First-principles data

## Sc(CH3NC(CH3)NCH2) adsorbed on Sc/Si-terminated ScSi(010) (axes c < a < b)
rev-vdW-DF2 results
adsorbate Sc–C bond length: 2.54 Å
d(C–C) in the adsorbate: 1.49 Å